Computed values

Hg2AgRb3Cl8 (No. 164) / r²SCAN+rVV10 / hole mass (in the ab plane) 1.6 m_e / hole mass (along c) 12 m_e